First-principles data

crystal  symmetry  case  method  remark  result
Rh2 Si1  Pnma  -  r2SCAN  not checked against measurements  ballistic conductance per area (across the (111) plane) 0.516 ×10¹⁵ S/m²; ballistic conductance per area (mean over all planes) 0.537 ×10¹⁵ S/m²
L10 NbIr  -  structure optimized with r2SCAN  r2SCAN+SOC  the lattice has imaginary phonons at 295 K in one or more functionals  ballistic conductance per area (across the (001) plane) 1.08 ×10¹⁵ S/m²; ballistic conductance per area (across the (100) plane) 1.16 ×10¹⁵ S/m²; ballistic conductance per area (across the (110) plane) 1.30 ×10¹⁵ S/m²; ballistic conductance per area (across the (101) plane) 1.24 ×10¹⁵ S/m²; ballistic conductance per area (across the (111) plane) 1.30 ×10¹⁵ S/m²
ZrSi2  Cmcm  -  HSE06  not checked against measurements  ballistic conductance per area (across the (001) plane) 0.372 ×10¹⁵ S/m²; ballistic conductance per area (across the (100) plane) 0.331 ×10¹⁵ S/m²; ballistic conductance per area (across the (010) plane) 0.205 ×10¹⁵ S/m²; ballistic conductance per area (across the (110) plane) 0.327 ×10¹⁵ S/m²; ballistic conductance per area (across the (101) plane) 0.344 ×10¹⁵ S/m²; ballistic conductance per area (across the (011) plane) 0.367 ×10¹⁵ S/m²
strontium digermanide  P-3m1  structure optimized with r2SCAN  r2SCAN  -  ballistic conductance per area (across the (0001) plane) 0.0438 ×10¹⁵ S/m²; ballistic conductance per area (across the (10-10) plane) 0.0801 ×10¹⁵ S/m²; ballistic conductance per area (across the (11-20) plane) 0.0805 ×10¹⁵ S/m²; ballistic conductance per area (across the (10-11) plane) 0.0695 ×10¹⁵ S/m²
Ru1 Si1 Y1  Pnma  structure optimized with r2SCAN, axes chosen so that c > a > b  LAK  -  ballistic conductance per area (across the (001) plane) 0.432 ×10¹⁵ S/m²; ballistic conductance per area (across the (100) plane) 0.306 ×10¹⁵ S/m²; ballistic conductance per area (across the (010) plane) 0.542 ×10¹⁵ S/m²; ballistic conductance per area (across the (110) plane) 0.488 ×10¹⁵ S/m²; ballistic conductance per area (across the (101) plane) 0.372 ×10¹⁵ S/m²; ballistic conductance per area (across the (011) plane) 0.521 ×10¹⁵ S/m²
rhodium  -  -  HSE06  not checked against measurements  ballistic conductance per area (across the (001) plane) 2.13 ×10¹⁵ S/m²; ballistic conductance per area (across the (110) plane) 2.10 ×10¹⁵ S/m²; ballistic conductance per area (across the (111) plane) 1.98 ×10¹⁵ S/m²; ballistic conductance per area (mean over all planes) 2.09 ×10¹⁵ S/m²
Co2 Hf1 Si2  I4/mmm  structure optimized with r2SCAN  LAK  -  ballistic conductance per area (across the (001) plane) 0.714 ×10¹⁵ S/m²; ballistic conductance per area (across the (100) plane) 0.486 ×10¹⁵ S/m²; ballistic conductance per area (across the (110) plane) 0.459 ×10¹⁵ S/m²; ballistic conductance per area (across the (101) plane) 0.514 ×10¹⁵ S/m²; ballistic conductance per area (across the (111) plane) 0.490 ×10¹⁵ S/m²
Ru2Si  Pnma  -  HSE06  not checked against measurements  ballistic conductance per area (across the (001) plane) 0.522 ×10¹⁵ S/m²; ballistic conductance per area (across the (100) plane) 0.440 ×10¹⁵ S/m²; ballistic conductance per area (across the (010) plane) 0.761 ×10¹⁵ S/m²; ballistic conductance per area (across the (110) plane) 0.652 ×10¹⁵ S/m²; ballistic conductance per area (across the (101) plane) 0.500 ×10¹⁵ S/m²; ballistic conductance per area (across the (011) plane) 0.710 ×10¹⁵ S/m²
Cu4 K1 Sb2  R-3m  structure optimized with r2SCAN  HSE06  -  ballistic conductance per area (across the (0001) plane) 0.0163 ×10¹⁵ S/m²; ballistic conductance per area (across the (10-10) plane) 0.411 ×10¹⁵ S/m²; ballistic conductance per area (across the (11-20) plane) 0.388 ×10¹⁵ S/m²; ballistic conductance per area (across the (10-11) plane) 0.408 ×10¹⁵ S/m²
SrNi5P3  Cmcm  r2SCAN structure, axes a < c < b  r2SCAN  -  ballistic conductance per area (across the (111) plane) 0.421 ×10¹⁵ S/m²
Ge1 Pd1 Sc1  P-62m  structure optimized with r2SCAN  LAK  -  ballistic conductance per area (across the (0001) plane) 0.601 ×10¹⁵ S/m²; ballistic conductance per area (across the (10-10) plane) 0.420 ×10¹⁵ S/m²; ballistic conductance per area (across the (11-20) plane) 0.422 ×10¹⁵ S/m²; ballistic conductance per area (across the (10-11) plane) 0.595 ×10¹⁵ S/m²
Pt1 Ta1 Te5  Cmcm  r2SCAN-optimized geometry with lattice parameters a < b < c  PBEsol  without dispersion, so weakly bound layers or chains may lie too far apart  ballistic conductance per area (across the (111) plane) 0.242 ×10¹⁵ S/m²
L21 Ni₂TiSn  -  structure optimized with r2SCAN  PBEsol  the lattice has imaginary phonons at 295 K in one or more functionals  ballistic conductance per area (across the (001) plane) 0.560 ×10¹⁵ S/m²; ballistic conductance per area (across the (110) plane) 0.575 ×10¹⁵ S/m²; ballistic conductance per area (across the (111) plane) 0.600 ×10¹⁵ S/m²
Ba1 Pb3  R-3m  structure optimized with r2SCAN  HSE06  -  ballistic conductance per area (across the (0001) plane) 0.482 ×10¹⁵ S/m²; ballistic conductance per area (across the (10-10) plane) 0.266 ×10¹⁵ S/m²; ballistic conductance per area (across the (11-20) plane) 0.262 ×10¹⁵ S/m²; ballistic conductance per area (across the (10-11) plane) 0.274 ×10¹⁵ S/m²
B2 Lu1 Ru1  Pnma  structure optimized with r2SCAN, axes chosen so that c > a > b  HSE06  -  ballistic conductance per area (across the (111) plane) 0.296 ×10¹⁵ S/m²
Au3Cd  Pm-3m  -  PBEsol  not checked against measurements  ballistic conductance per area (across the (001) plane) 0.829 ×10¹⁵ S/m²; ballistic conductance per area (across the (110) plane) 0.871 ×10¹⁵ S/m²; ballistic conductance per area (across the (111) plane) 0.840 ×10¹⁵ S/m²; ballistic conductance per area (mean over all planes) 0.847 ×10¹⁵ S/m²
Ca1 Zn5  P6/mmm  -  RPBE  not checked against measurements  ballistic conductance per area (across the (0001) plane) 0.586 ×10¹⁵ S/m²; ballistic conductance per area (across the (10-10) plane) 0.555 ×10¹⁵ S/m²; ballistic conductance per area (across the (11-20) plane) 0.582 ×10¹⁵ S/m²; ballistic conductance per area (across the (10-11) plane) 0.653 ×10¹⁵ S/m²; ballistic conductance per area (mean over all planes) 0.619 ×10¹⁵ S/m²
CrB-type vanadium monoboride  Cmcm  r2SCAN-relaxed structure, c < a < b  PBEsol  -  ballistic conductance per area (across the (111) plane) 0.561 ×10¹⁵ S/m²
Al1 I2 Pd5  I4/mmm  structure optimized with r2SCAN  LAK  without dispersion, so weakly bound layers or chains may lie too far apart  ballistic conductance per area (across the (001) plane) 0.0648 ×10¹⁵ S/m²; ballistic conductance per area (across the (100) plane) 0.186 ×10¹⁵ S/m²; ballistic conductance per area (across the (110) plane) 0.236 ×10¹⁵ S/m²; ballistic conductance per area (across the (101) plane) 0.184 ×10¹⁵ S/m²; ballistic conductance per area (across the (111) plane) 0.233 ×10¹⁵ S/m²
Ag1 Ca1  Cmcm  -  PBEsol  not checked against measurements  ballistic conductance per area (across the (111) plane) 0.586 ×10¹⁵ S/m²; ballistic conductance per area (mean over all planes) 0.555 ×10¹⁵ S/m²
zirconium monochloride  R-3m  structure optimized with r2SCAN  HSE06  without dispersion, so weakly bound layers or chains may lie too far apart; the lattice has imaginary phonons at 295 K in one or more functionals  ballistic conductance per area (across the (0001) plane) 0.00688 ×10¹⁵ S/m²; ballistic conductance per area (across the (10-10) plane) 0.0661 ×10¹⁵ S/m²; ballistic conductance per area (across the (11-20) plane) 0.0662 ×10¹⁵ S/m²; ballistic conductance per area (across the (10-11) plane) 0.0657 ×10¹⁵ S/m²
ScIr3B  Pm-3m  r2SCAN structure  HSE06  -  ballistic conductance per area (across the (001) plane) 0.508 ×10¹⁵ S/m²; ballistic conductance per area (across the (110) plane) 0.483 ×10¹⁵ S/m²; ballistic conductance per area (across the (111) plane) 0.497 ×10¹⁵ S/m²
GeP3  R-3m  r2SCAN structure  PBEsol  -  ballistic conductance per area (across the (0001) plane) 0.410 ×10¹⁵ S/m²; ballistic conductance per area (across the (10-10) plane) 0.310 ×10¹⁵ S/m²; ballistic conductance per area (across the (11-20) plane) 0.317 ×10¹⁵ S/m²; ballistic conductance per area (across the (10-11) plane) 0.333 ×10¹⁵ S/m²
fluorite-type nickel disilicide  -  -  HSE06  not checked against measurements  ballistic conductance per area (across the (001) plane) 0.500 ×10¹⁵ S/m²; ballistic conductance per area (across the (110) plane) 0.535 ×10¹⁵ S/m²; ballistic conductance per area (across the (111) plane) 0.570 ×10¹⁵ S/m²; ballistic conductance per area (mean over all planes) 0.540 ×10¹⁵ S/m²
ScOs3B4  Cmcm  r2SCAN structure, axes a < c < b  HSE06  -  ballistic conductance per area (across the (001) plane) 0.292 ×10¹⁵ S/m²; ballistic conductance per area (across the (100) plane) 0.270 ×10¹⁵ S/m²; ballistic conductance per area (across the (010) plane) 0.0490 ×10¹⁵ S/m²; ballistic conductance per area (across the (110) plane) 0.262 ×10¹⁵ S/m²; ballistic conductance per area (across the (101) plane) 0.279 ×10¹⁵ S/m²; ballistic conductance per area (across the (011) plane) 0.230 ×10¹⁵ S/m²
Pb2 Y1  Cmcm  r2SCAN-relaxed structure, c < a < b  r2SCAN  -  ballistic conductance per area (across the (001) plane) 0.594 ×10¹⁵ S/m²; ballistic conductance per area (across the (100) plane) 0.466 ×10¹⁵ S/m²; ballistic conductance per area (across the (010) plane) 0.401 ×10¹⁵ S/m²; ballistic conductance per area (across the (110) plane) 0.463 ×10¹⁵ S/m²; ballistic conductance per area (across the (101) plane) 0.516 ×10¹⁵ S/m²; ballistic conductance per area (across the (011) plane) 0.588 ×10¹⁵ S/m²
La3 Ni4 Si4  Immm  r2SCAN-optimized geometry with lattice parameters a < b < c  LAK  -  ballistic conductance per area (across the (111) plane) 0.505 ×10¹⁵ S/m²
LiMg2Ga  Fm-3m  r2SCAN structure  r2SCAN  -  ballistic conductance per area (across the (001) plane) 0.310 ×10¹⁵ S/m²; ballistic conductance per area (across the (110) plane) 0.313 ×10¹⁵ S/m²; ballistic conductance per area (across the (111) plane) 0.312 ×10¹⁵ S/m²
Al2 Ca3 Si2  Immm  r2SCAN-optimized geometry with lattice parameters a < b < c  LAK  -  ballistic conductance per area (across the (111) plane) 0.251 ×10¹⁵ S/m²
lanthanum aluminum germanide  I4₁md  structure optimized with r2SCAN  LAK  -  ballistic conductance per area (across the (001) plane) 0.0485 ×10¹⁵ S/m²; ballistic conductance per area (across the (100) plane) 0.0587 ×10¹⁵ S/m²; ballistic conductance per area (across the (110) plane) 0.0628 ×10¹⁵ S/m²; ballistic conductance per area (across the (101) plane) 0.0586 ×10¹⁵ S/m²; ballistic conductance per area (across the (111) plane) 0.0627 ×10¹⁵ S/m²
Ge1 Ni2 Sr1  P6₃/mmc  -  r2SCAN+SOC  not checked against measurements  ballistic conductance per area (across the (0001) plane) 0.191 ×10¹⁵ S/m²; ballistic conductance per area (across the (10-10) plane) 0.862 ×10¹⁵ S/m²; ballistic conductance per area (across the (11-20) plane) 0.849 ×10¹⁵ S/m²; ballistic conductance per area (across the (10-11) plane) 0.819 ×10¹⁵ S/m²; ballistic conductance per area (mean over all planes) 0.686 ×10¹⁵ S/m²
η-phase (Nb₃Ni₂Si)  -  structure optimized with r2SCAN  HSE06  -  ballistic conductance per area (across the (001) plane) 0.219 ×10¹⁵ S/m²; ballistic conductance per area (across the (110) plane) 0.223 ×10¹⁵ S/m²; ballistic conductance per area (across the (111) plane) 0.228 ×10¹⁵ S/m²